Within PBEsol+DMFT, IrNi (#141) is found to have a maximum PM-phase persistent d-shell moment of 0.104 Bohr magnetons, a largest instantaneous d-shell magnetic moment of 1.054 Bohr magnetons and a QP mass enhancement of 1.276.
Mn2IrIn (F-43m) (on the lattice of Mn2CoIn) was studied in PBEsol+DMFT, where its maximum PM-phase persistent d-shell moment equals 3.217 Bohr magnetons and its largest instantaneous d-shell magnetic moment equals 3.449 Bohr magnetons.